First-principles data

TiN(111) with a full monolayer of O at the next-layer N lattice sites and 1/3 ML H bonded to O, bis(acetylacetonato)dicarbonylruthenium adsorbed, A = 1.62 nm², P = 10 Pa by transition-state theory on r²SCAN+rVV10 (remark: not checked against measurements) => log10 of the equilibrium fractional coverage by the intact molecule, ignoring reactions (250 °C) -7.9
amorphous HfO₂ with 6.7 OH/nm², HfCl4 adsorbed on a full inhibitor layer of benzotriazole (bound by benzotriazole + OH* → C6H4N3* + H2O; 4.2 per nm²), less one molecule per cell,, A = 1.19 nm², P = 10 Pa by transition-state theory on ωB97M-V//r²SCAN+rVV10 (remark: not checked against measurements; it binds more strongly between the inhibitors; one patch of a glass that a learned potential made; rates may be too high at low temperature; with estimated vibrations) => log10 of the equilibrium fractional coverage by the intact molecule, ignoring reactions (250 °C) -2.5
amorphous SiO₂ with 4.1 OH/nm², bis(N,N'-diisopropylacetamidinato)cobalt adsorbed on a full inhibitor layer of (dimethylamino)trimethylsilane (bound by SiMe3(NMe2) + H* → SiC3H9* + C2H7N; 2.8 per nm²), less one molecule per cell,, A = 1.45 nm², P = 10 Pa by transition-state theory on rev-vdW-DF2//r²SCAN+rVV10 (remark: not checked against measurements; one patch of a glass that a learned potential made; the slab has a lower form; with estimated vibrations) => log10 of the equilibrium fractional coverage by the intact molecule, ignoring reactions (250 °C) -9.7
clean (0001) surface of ruthenium, bis(ethylcyclopentadienyl)ruthenium adsorbed on a full inhibitor layer of benzenethiol (bound by PhSH → C6H5S* + ½ H2; 1.9 per nm²), A = 1.57 nm², P = 10 Pa by transition-state theory on rev-vdW-DF2//r²SCAN+rVV10 (remark: not checked against measurements; with estimated vibrations) => log10 of the equilibrium fractional coverage by the intact molecule, ignoring reactions (250 °C) -8.6